{"formula": "CoMn(PO4)2", "sg": "No. 11", "xc": "r2SCAN+U", "electron effective mass mn* (density of states) [m_0]": 3.1, "300 K effective density of conduction-band states NC [cm⁻³]": 1.4e+20, "energy separation to the next conduction band of the same spin [eV]": 0.00, "effective mass of holes [m_0]": 1.5, "density-of-states mass md* for holes [m_0]": 2.7, "NV (300 K) [cm⁻³]": 1.1e+20}
{"formula": "Cs3LiU2Se6", "sg": "No. 12", "xc": "r2SCAN+rVV10", "V/N [A^3/atom]": 32}
{"formula": "Ca3B2N4", "sg": "No. 12", "xc": "r2SCAN", "principal component of the electric field gradient at the boron site [×10²¹ V/m²]": -3.57, "electric field gradient asymmetry η at the boron nucleus": 0.01, "size of the B NMR quadrupolar coupling CQ [MHz]": 3.50, "highest nuclear quadrupole resonance frequency of boron [MHz]": 1.75}
{"formula": "Na3In3OsO8", "sg": "No. 166", "xc": "r2SCAN", "distance between the nearest osmium and oxygen atoms [angstrom]": 2.03, "distance between the nearest indium and oxygen atoms [angstrom]": 2.20, "distance between the nearest sodium and oxygen atoms [angstrom]": 2.42}
{"formula": "Sn2SbCl7", "sg": "No. 15", "case": "121Sb Mössbauer spectrum", "xc": "r2SCAN+rVV10", "Sb IS vs. InSb [mm/s]": -7.37, "e²qQ for Sb [mm/s]": 8.31, "principal component of the electric field gradient at the antimony site [×10²¹ V/m²]": -18.9, "electric field gradient asymmetry η at the antimony nucleus": 0.50}
{"formula": "TiMn2Pd8", "sg": "No. 12", "xc": "r2SCAN", "shear modulus [GPa]": 61.6, "modulus of elasticity in tension [GPa]": 165, "transverse contraction ratio": 0.34, "density [g/cm3]": 10.2, "inverse volume compressibility [GPa]": 167, "elastic anisotropy (universal index)": 1.1}
{"formula": "HfZrCuZn", "sg": "No. 99", "xc": "r2SCAN", "μ_0M_s [T]": 0.14, "Fermi-level spin polarization [%]": -43}
{"formula": "Sc2Mg2Zn15", "sg": "No. 166", "xc": "r2SCAN", "position of the reflectivity dip [nm]": 720, "reflectivity at the dip wavelength [%]": 59}
{"formula": "Li2SnBr6", "sg": "No. 148", "xc": "r2SCAN+rVV10", "average Bader volume per Li atom [Å^3]": 3.8, "average Bader volume per Sn atom [Å^3]": 14.5, "average Bader volume per Br atom [Å^3]": 36.1}
{"formula": "Ta2RhPt", "sg": "P4/mmm", "xc": "r2SCAN", "distance between the nearest tantalum and platinum atoms [angstrom]": 2.82, "distance between the nearest tantalum and rhodium atoms [angstrom]": 2.82}
{"formula": "FeSeS", "sg": "P21/c", "xc": "HSE06", "calculated VBM–CBM gap [eV]": 1.9}
{"formula": "CaYRu2Si2", "sg": "P4mm", "xc": "r2SCAN", "average Bader volume per Ca atom [Å^3]": 14.3, "average Bader volume per Y atom [Å^3]": 17.9, "average Bader volume per Ru atom [Å^3]": 19.9, "average Bader volume per Si atom [Å^3]": 22.6}
{"formula": "ScAg7", "sg": "No. 225", "xc": "r2SCAN", "bulk modulus K [GPa]": 98}
{"formula": "Hf6NS", "sg": "No. 148", "xc": "r2SCAN", "CIELAB lightness L*": 76, "redness (a*)": 0.00, "CIELAB yellow-blue coordinate b*": 1, "metric chroma C*ab": 1}
{"formula": "Ba2TaAs3", "sg": "No. 63", "xc": "HSE06", "calculated VBM–CBM gap [eV]": 0.0}
{"formula": "HoMgSn", "sg": "No. 139", "xc": "r2SCAN", "C11 [GPa]": 116, "C12 [GPa]": 53.2, "C13 [GPa]": 22.8, "C33 [GPa]": 138, "C44 [GPa]": 32.7, "C66 [GPa]": 71.2}